DFT results

formula, case, functional, remark, "q (E_VBM ≤ E_F ≤ E_CBM, Si0.25Ge0.75) [e]"
an O vacancy near the interface of SiO2 on relaxed Si0.25Ge0.75(001), "0.0 Å into the amorphous SiO2 from interface 1, at a site bonded to 2 Si", HSE, one site in one model; shallow levels aren't counted, 0.00